Calculated properties

formula; symmetry; system; functional; remark; ΔE_sub [eV]
Cr2B; I4/mcm; Co substituting for Cr, 1 in 16; PET-OMat-S (machine-learned potential); -; 0.3
Fe3Ir; P4/mmm; Pt at the Ir position (PtIr), 1 in 8; PET-OMat-S (machine-learned potential); -; -0.1
TaS2H; R3m; P at the S position (PS) (site 1 of 2), 1 in 14; LAK; doubtful: it includes the strain energy of another functional's geometry; 2.7
plutonium(III) oxysulfide (Pu2O2S); P-3m1; P at the S position (PS), 1 in 6; PET-OMat-S (machine-learned potential); -; 1.3
Zr3FeN; Cmcm; Al at the Fe position (AlFe), 1 in 6; DFT (r2SCAN); doubtful: a missing or small moment may come from starting with too little spin, or none; -0.8
Zr2Ta2WC5; C2/m; O substituting for C (next to 3 Ta and 3 Zr), 1 in 15; DFT-PBEsol; -; -3.2
Mg3HfTi2N6; C2/m; C at the N position (CN) (site 2 of 2), 1 in 18; PET-OMat-S (machine-learned potential); -; 3.5
Hf2Nb2WC5; R3m; O at the C position (OC) (next to 3 Hf and 3 W), 1 in 20; DFT (r2SCAN); -; -3.1
strontium hafnate (SrHfO3); R-3c; Sb at the Hf position (SbHf), 1 in 6; MS-PBEl; doubtful: it includes the strain energy of another functional's geometry; 7.8
Ag2CdSiS2Se2; C2; Te at the Se position (TeSe), 1 in 8; hybrid DFT (HSE06); doubtful: it includes the strain energy of another functional's geometry; 0.5
TiCu2; P6/mmm; Mg at the Ti position (MgTi), 1 in 9; hybrid DFT (HSE06); -; 0.7
Mg2ZnSn5O8; Pmm2; In at the Mg position (InMg) (site 2 of 2), 1 in 4; r2SCAN+rVV10; -; 2.6
GaS; R-3m; Mo substituting for Ga, 1 in 14; rVV10; -; 2.8
Mg2Rh6C; Fm-3m; Ge at the C position (GeC), 1 in 4; DFT-PBEsol; -; 1.8
ZnIn6GeN8; Pm; Al at the In position (AlIn) (site 6 of 6), 1 in 12; vdW-DF3-opt2; doubtful: it includes the strain energy of another functional's geometry; -2.9
B2 rhodium aluminide; -; Pt at the Rh position (PtRh), 1 in 16; AM05; doubtful: it includes the strain energy of another functional's geometry; 0.4